Calculated properties

Within r²SCAN, the (22-45) twin grain boundary in WC-structure TaN (remark: not checked against measurements; a lower structure may exist) is found to have a work of separation W_sep to relaxed, clean crystal surfaces of 3.46 J/m².

the Σ5 (001) twist grain boundary in rock-salt TiC was studied in r²SCAN (remark: not checked against measurements), where its work of separation W_sep to relaxed, clean crystal surfaces equals 1.57 J/m² and its single-crystal cleavage work parallel to the boundary planes equals 3.57 J/m².

Within r²SCAN, the Σ51 (117)[1-10] symmetric tilt grain boundary in diamond-cubic C (remark: not checked against measurements; a lower structure may exist) is found to have a work of separation W_sep to relaxed, clean crystal surfaces of 8.06 J/m².

the Σ9 (221)[1-10] symmetric tilt grain boundary in rock-salt MgO was studied in r²SCAN (remark: not checked against measurements), where its work of separation W_sep to relaxed, clean crystal surfaces equals 4.37 J/m² and its single-crystal cleavage work parallel to the boundary planes equals 6.68 J/m².